compound & space group & system & method & CBM effective mass [mₑ] \\
\hline
Ag2MnCl4 & I-4 & - & TASK & 0.49 \\
S & Cmcm, No. 63 & external pressure of 4.5 GPa & r2SCAN+D3(BJ) & 0.49 \\
Zn4SeTe2S & Cm & -0.8% uniaxial strain along [001] & hybrid DFT (HSE06) & 0.16 \\
Nb2Cu2O7 & C2/m, No. 12 & - & DFT (r2SCAN) & 1.75 \\
cubic K2TeBr6 & - & [001] axis strained uniaxially by -2% & DFT (PBEsol) & 0.34 \\
Pb2Ge3O8 & C2/m & - & DFT (r2SCAN) & 1.50 \\
CdSnBr6 & R-3 & - & DFT (r2SCAN) & 0.36 \\
TaLaSn2O6 & R-3, No. 148 & - & TASK & 1.00 \\